DFT results

trigonal TiGa2Se4 (#156); HSE06; formation energy -0.93 eV/atom
trigonal Hf6ScN9 (#162); r2SCAN; formation energy -1.81 eV/atom
cubic V3Hf2CsO12 (#198); r2SCAN; formation energy -2.99 eV/atom
LiTa2Ru3 (P4/mmm); PBEsol; formation energy -0.27 eV/atom
rhombohedral In2Ca5Te6 (#166); r2SCAN; formation energy -1.52 eV/atom
monoclinic MoHgO4 (#15); r2SCAN+D4; formation energy -1.61 eV/atom
FrRbS (P-62m); rev-vdW-DF2; formation energy -1.06 eV/atom
tetragonal RuCoLi2Sb2 (#115); PBEsol; formation energy -0.32 eV/atom
cubic Bi15RuSc32Sb16 (#221); r2SCAN+rVV10; formation energy -0.94 eV/atom
monoclinic AlSrSiN3 (#9); r2SCAN; formation energy -1.47 eV/atom
cubic Ga5Tl3O12 (#230); r2SCAN; formation energy -1.58 eV/atom
tetragonal Al2Ru3Si3 (#118); r2SCAN+rVV10; formation energy -0.64 eV/atom